{"formula": "zinc-blende GaAs", "sg": "F-43m", "case": "defect pair of N at the As position and interstitial H, charge 0, C3v symmetry, local vibrational mode: the highest of 4, mainly a stretch of N-H", "xc": "r2SCAN", "proportion of the vibrational mode's kinetic energy localised on the hydrogen of the defect": 0.93, "proportion of the vibrational mode's kinetic energy localised on the nitrogen of the defect": 0.07, "displacement angle θ relative to ⟨111⟩ (defect H) [degrees]": 0}
{"formula": "α-cristobalite SiO2(101) with 4.9 single silanols per nm²", "case": "C atom (in C4H10GaO3; bonded to 2 H, O and C) of the adsorbed product of the step O-GaEt2* + O3 → O-GaEt(OOOEt)* (earlier: GaEt3 binds at O-H and loses Et as C2H6), coverage 0.61 per nm²", "xc": "HSE06 ΔSCF on r2SCAN+rVV10 geometries", "remark": "not checked against measurements; the product may have lower forms", "C 1s binding energy shift relative to C bonded to 3 H and C in gas-phase GaEt3 [eV]": 1.11}
{"formula": "cubic TiRu", "sg": "Pm-3m", "case": "(111) cleavage, cut between atomic planes 0.89 Å apart, with Ti outermost on one side and Ru on the other", "xc": "RPBE on rescaled r2SCAN geometries", "remark": "not checked against measurements; may be of another magnetic state", "Griffith work of fracture after relaxation in a 1×1 in-plane cell (both fracture surfaces together) [J/m2]": 5.28, "rigid W_sep (both faces together, unrelaxed) [J/m2]": 5.67, "ideal cleavage strength (rigid separation, estimated at the opening where the r2SCAN stress peaks) [GPa]": 33.3}
{"formula": "rock-salt MgO", "case": "defect pair of N at the O position and Na at the Mg position, charge +1, spin 1/2, about Cs symmetry, nucleus: Mg with 5 O at 1.92 to 2.17 Å and 1 N at 1.96 Å, 1.96 Å from the atom with the most spin", "xc": "HSE06", "remark": "this charge is never the stable one; the isotropic part lacks core polarization", "principal value of A(²⁵Mg) with the lowest magnitude [MHz]": 1.90, "²⁵Mg HFC principal component Aii (middle in magnitude) [MHz]": 2.75, "principal value of A(²⁵Mg) with the greatest magnitude [MHz]": 2.82}
{"formula": "Cl_O in amorphous In-Ga-Zn-O (In:Ga:Zn = 3:2:1)", "case": "mean over sites", "xc": "r2SCAN", "remark": "a learned potential made the glass; not checked against measurements; a lower hop is often missed; one hop doesn't show how mobile it is; the sites that gave a value needn't be typical", "minimum single-hop activation energy for Cl migration, q = +1 [eV]": 1.72}
{"formula": "H interstitial in amorphous In-Sn-Zn-O (In:Sn:Zn = 3:1:2)", "case": "145-atom sample no. 3, Fermi level at the conduction band minimum, against ½H2", "xc": "HISS", "remark": "a learned potential made the glass; the activation energy is too high, to judge by measurements on In-Ga-Zn oxides", "ΔEf(min) + ΔEm(long-range) for charge state +1 [eV]": 0.14}
{"formula": "the reaction Ti(CH3CH(CH2)O)(CH3CH(CH3)O)3* → Ti(CH3CH(CH3)O)3* + CH3CH(CH2)O* on Si/Ti-terminated Ti5Si3(0001)", "xc": "r2SCAN+rVV10//rev-vdW-DF2", "remark": "the same calculation in rev-vdW-DF2 missed its lab check; run without spin, with rev-vdW-DF2's change with spin added; the program warned about an electronic state; the barrier may be too low, as DFT didn't follow the whole path", "intrinsic activation energy of the surface step, from the adsorbed reactant [eV]": 0.31}
{"formula": "In-Ga-Zn oxide (amorphous, 3:1:1 metal atomic ratio)", "case": "O atom (bonded to 1 In, 1 Ga and 1 Zn; 1.75 Å from the defect) at interstitial H (charge -1; as a hydroxyl; nearest metals Zn at 2.5 Å, Ga at 2.7 Å, In at 2.7 Å, Zn at 2.7 Å and In at 2.9 Å)", "xc": "r2SCAN", "remark": "not checked against measurements; a learned potential made the glass; it may ionize in a larger cell; metals trap two of the electrons, and in HSE06 such forms are almost never as stable as charge +1; without the cell's charged background, about 0.2 eV higher per unit of positive charge; with the core hole its sign may differ", "initial-state oxygen 1s core-electron binding energy minus its mean value in the film without defects [eV]": 0.02, "initial-state oxygen 1s core-electron binding energy minus that of the same atom without the defect [eV]": 0.27}
{"formula": "pristine Si(100) in the p(2×2) buckled-dimer reconstruction after an uptake of 5.1 Br atoms nm⁻²", "case": "recoil ejection of SiBr from the surface, kick along the outward normal to the group SiBr as a whole, which has 3 Si-Si bonds to the surface and whose Si lies 2.10 Å below the highest atom, 1.18 nm² cell at 0 K, one trajectory after a recoil of 17.2 eV", "xc": "r2SCAN molecular dynamics", "rise in potential energy 9.43 fs into the simulation [eV]": 0.92, "rise in potential energy 19.32 fs into the simulation [eV]": 2.71, "rise in potential energy 29.53 fs into the simulation [eV]": 4.40, "rise in potential energy 40.14 fs into the simulation [eV]": 5.36, "rise in potential energy 53.14 fs into the simulation [eV]": 6.37, "rise in potential energy 64.96 fs into the simulation [eV]": 7.27}
{"formula": "short-circuited SrRuO3/PbTiO3/SrRuO3 (001) capacitor with a tetragonal P4mm film and RuO2-terminated electrodes", "case": "17 cation planes thick, ending in PbO, cubic perovskite SrRuO3 strained to fit the film, abrupt single-domain model, with Ca in place of all the outermost cations at its top interface, polarized away from the top interface, planes counted from the interface that the polarization points away from", "xc": "r2SCAN+rVV10", "remark": "not checked against measurements", "out-of-plane polar shift between the cation and anion sublattices at cation layer 13 [angstrom]": 0.28, "out-of-plane polar shift between the cation and anion sublattices at cation layer 14 [angstrom]": 0.23, "out-of-plane polar shift between the cation and anion sublattices at cation layer 15 [angstrom]": 0.28, "out-of-plane polar shift between the cation and anion sublattices at cation layer 16 [angstrom]": 0.22, "out-of-plane polar shift between the cation and anion sublattices at cation layer 17 [angstrom]": 0.29}
{"formula": "an In vacancy near the interface of Al2O3 on As-terminated In0.5Ga0.5As(001)", "case": "5.4 Å into the In0.5Ga0.5As from interface 2, the lower As-terminated (001) face of In0.5Ga0.5As against Al2O3, at a site bonded to 4 As", "xc": "HSE06", "remark": "one site in one model; one charge is only metastable; the defect moves or rebonds away from this site; this method missed its lab check", "E(+2/+1) − EV, with EV of In0.5Ga0.5As [eV]": -0.04, "EC − Et (+2/+1, In0.5Ga0.5As) [eV]": 0.56, "trap energy ET − EV for the +2/+1 transition, with respect to the a-Al2O3 valence band [eV]": 3.54, "EC − Et (+2/+1, a-Al2O3) [eV]": 1.90}
{"formula": "monoclinic ZrO2", "sg": "P2_1/c", "case": "Rh at the Zr position, charge +1, spin 1, about C1 symmetry, nucleus: Zr with 7 O at 2.03 to 2.32 Å, 3.45 Å from the atom with the most spin", "xc": "PBEsol on HSE06 geometries", "remark": "hardly checked against measurements for such a metal; the isotropic part is numerically unsure by about 3 MHz; the isotropic part lacks core polarization", "isotropic hyperfine parameter a for zirconium-91 [MHz]": -4.98}
{"formula": "cassiterite (SnO2)", "case": "defect pair of Al at the Sn position and Nb at the Sn position, charge +1, spin 1/2, about Cs symmetry, nucleus: Sn with 6 O at 2.01 to 2.22 Å, 2.22 Å from the atom with the most spin", "xc": "r2SCAN on HSE06 geometries", "remark": "the isotropic part lacks core polarization", "isotropic component of the tin-119 hyperfine tensor [MHz]": 104, "axial component b of the tin-119 hyperfine tensor (A∥ = A_iso + 2b) [MHz]": 4.60}
{"formula": "baddeleyite-type HfO2", "case": "defect pair of C at the O position and an O vacancy, on the O site with 3 Hf neighbours at a mean 2.08 Å and the O site with 3 Hf neighbours at a mean 2.08 Å, net spin 1 μB at charge +3 and 0 μB at charge +2, in a metastable form at charge +2", "xc": "HISS", "remark": "it has rearranged away from the named sites; one charge is never the lowest (negative U); the host also self-traps holes; such values missed their lab check", "spectral width of the emission at T = 0 K (h⁺ capture, initial q = +2) [eV]": 0.54}
{"formula": "first transition state in the aqueous cleavage of the Si-O bond of Si(OH)3-OGa(OH)2(H2O) (a cluster model of a silicate of Ga) by HF with H3O⁺", "case": "3 further explicit waters, etchant at 1 mol/L, its parts already together, associative path; at this point: Si-F forms", "xc": "B3LYP-D4/C-PCM", "Si-O bond distance (bond to the leaving group) [angstrom]": 1.627, "magnitude of the unstable-mode frequency [1/cm]": 138, "bond-forming Si–F distance [angstrom]": 2.054, "angle between the incoming and leaving groups at the reaction center [degrees]": 87}
{"formula": "trigonal W2C", "sg": "P-31m", "case": "vacancy-mediated vanadium diffusion, on W's site, paired with a vacancy of W", "xc": "r2SCAN", "remark": "not checked against measurements; activation energies built on it missed their lab check", "migration energy along [001] [eV]": 2.56, "upper bound on the barrier to 3D long-range migration, Em [eV]": 2.75, "energy of the highest solute–vacancy exchange transition state above the lowest-energy solute–vacancy pair [eV]": 2.14}
{"formula": "bare Cu(100)", "case": "N atom (in C2H6N; bonded to 2 C, and to 2 Cu of the surface) of reacted Sn(NMe2)4 (split into C6H18N3Sn (on Cu) and C2H6N (on Cu)), coverage 0.99 per nm²", "xc": "PBEsol ΔSCF on r2SCAN+rVV10 geometries", "remark": "not checked against measurements; other products may be lower", "N 1s BE shift vs. N bonded to 2 C and Sn in Sn(NMe2)4(g) (WF of adsorbate-free surface added) [eV]": -0.96}
{"formula": "tetragonal ZnMgSe2", "sg": "P-4m2", "case": "As at the Zn position, an ordered alloy", "xc": "HSE06", "zero-phonon line energy E_ZPL for capture of a hole by the defect with charge 0 [eV]": 1.89, "reorganization energy for hole capture by the q = 0 defect [eV]": 1.01, "mean phonon energy ħω for hole capture at q = 0 [meV]": 17, "lower bound on the Huang–Rhys factor S for hole capture in charge state 0": 60.3, "classical hole capture barrier (q = 0) [eV]": 0.19, "vertical emission energy for radiative hole capture by the 0 state [eV]": 0.89}
{"formula": "amorphous ternary oxide containing gallium and zinc in a mole ratio of 5 to 1", "case": "Ga atom (bonded to 5 O at 1.84 to 2.09 Å), defect-free, quenched sample 8", "xc": "r2SCAN with semicore states", "remark": "such values missed their lab check; a learned potential made the glass", "⁷¹Ga NMR quadrupolar coupling parameter C_Q [MHz]": -16.7}
{"formula": "layered hexagonal (held flat) AlN with Ga on 4.17% of the cation sites and Gd on 4.17% of the cation sites", "case": "stress-free, one quasi-random Al44Ga2Gd2N48 cell", "xc": "r2SCAN", "remark": "not checked against measurements", "energy relative to the wurtzite phase [meV per formula unit]": 255.7}
{"formula": "the reaction CH3CCHC(CH3)O* → CH3C(O)CHCCH2* + H* on Al/Ru-terminated RuAl(110)", "xc": "rev-vdW-DF2", "C-H bond length in the transition state (breaking bond) [angstrom]": 1.56, "modulus of the imaginary harmonic frequency of the transition structure on a rigid slab [1/cm]": 891, "net Bader charge of the adsorbate at the transition state [e]": -1.11, "zero-point energy contribution to the forward activation barrier [eV]": -0.13}
{"formula": "CH3CH2OH* → CH3CHOH* + H*, Ru(0001), 1.9 chd nm⁻² precoverage", "case": "1.59 nm² cell, chd: 1,3-cyclohexadiene", "xc": "rev-vdW-DF2", "C-H bond length in the transition state (breaking bond) [angstrom]": 1.49, "modulus of the imaginary harmonic frequency of the transition structure on a rigid slab [1/cm]": 938, "net Bader charge of the adsorbate at the transition state [e]": -0.17, "zero-point energy contribution to the forward activation barrier [eV]": -0.16}
{"formula": "W_Hf near the a-HfO2/monolayer WSe2 interface", "case": "2.7 Å into the amorphous HfO2 from interface 1, at a site bonded to 7 O", "xc": "r2SCAN+rVV10", "remark": "one site in one model; shallow levels aren't counted", "lowest-energy charge state when the Fermi level lies at the monolayer WSe2 valence-band edge [e]": 2, "net charge of the most stable defect state when the Fermi level is aligned with the CBM of the WSe2 monolayer [e]": 0.00}
{"formula": "SiH3N(CH3)2 adsorbed on Ni-terminated δ-Ni2Si(100) (axes b < a < c) precovered with 2.9 PF3 per nm²", "case": "1.05 nm² cell", "xc": "r2SCAN+rVV10//rev-vdW-DF2", "remark": "the same calculation in rev-vdW-DF2 missed its lab check on clean surfaces; the layer rearranges into a higher form than its reference, and a lower one may exist; an adsorbed state may be short-lived; it may split as it lands", "energy of adsorption (negative = exothermic) [eV]": -2.19, "adsorption energy difference from the bare surface (positive if weaker) [eV]": 0.37}